When AlCuMgS₄Zn in I4̄ is calculated with r²SCAN, the enthalpy of formation is -1.15 eV per atom.
We ran RPA@r²SCAN on Ca2CdZnO4 in I-42m (remark: doubtful: it includes the strain energy of another functional's geometry) and found that its enthalpy of formation is -2.19 eV per atom.
We ran GGA-PBEsol on the Nb-Ni-Ga compound NbNi₄Ga in C2/m (under biaxial strain of +2% in the (010) plane) (remark: without LO-TO splitting) and found that its highest optical phonon frequency at Γ is 292 cm⁻¹.
We ran HSE on In₃GaAlP₅ (indium gallium aluminum phosphide) in Cm (under 4 GPa pressure) and found that its computed minimum direct energy gap is 2.293 eV.
We ran DFT-LDA on CaGe in Cmcm (on the lattice of CaSn) and found that its computed band-gap energy is 0.00 eV.
We ran GGA-PBEsol on LuGaAl₂Se₆ (lutetium gallium aluminum selenide) in R3m and found that its enthalpy of formation is -0.97 eV per atom.
When BrClH₂Na₄O₂ in Pm (uniaxial [010] strain of -1%) is calculated with PET-OMat-S (machine-learned potential), the lowest optical-branch frequency at the BZ center (negative for an imaginary mode) is 68.16 cm⁻¹.
We ran HSE06+D3(BJ) on Sc₂Ge (scandium germanide) in P3̄m1 (remark: without LO-TO splitting) and found that its highest optical phonon frequency at Γ is 257 cm⁻¹.